[HSE06+D3(BJ)] C12H16NiO2S8 (space group P-1), at 2 GPa: electron effective mass = 1.69 m_e
[vdW-DF] yttrium chromite (YCrO₃) (space group Pnma), +0.8% axial strain in the [100] direction (remark: not the ground state; doubtful: the result may have an error that comes from the set-up or the analysis): electron effective mass = 2.18 m_e
[LDA] C9H7N5 (space group P-1), at 3 GPa: electron effective mass = 2.71 m_e
[vdW-DF-C09] CBr3F3Si (space group C2/m), on the lattice of CCl3F3Si: electron effective mass = 1.40 m_e
[r2SCAN] Cu₂MnHfS₄ (space group Fmm2): electron effective mass = 1.00 m_e
[PBEsol] SrMg4O5 (space group C2/m): electron effective mass = 0.34 m_e
[PBEsol] Pb2LiCuS2F2 (space group P-4m2): electron effective mass = 0.44 m_e
[r2SCAN] cubic CaSiO3 perovskite (space group Pm-3m), -1.5% biaxial strain in the (001) plane: electron effective mass = 0.39 m_e
[r2SCAN] alpha-La₂WO₆, -1.5% (001) biaxial strain: electron effective mass = 1.49 m_e
[rSCAN] Fr₃KBr₄ (space group Cmmm), -3% axial strain in the [010] direction: electron effective mass = 0.35 m_e
[PBEsol] Cd₃Mg₃S₂Se₄ (space group P3m1), under uniaxial strain of -3% in the [112̄0] direction, other dimensions fixed: electron effective mass = 0.15 m_e
[TASK] MgCd₃Te₄ (space group R3m): electron effective mass = 0.16 m_e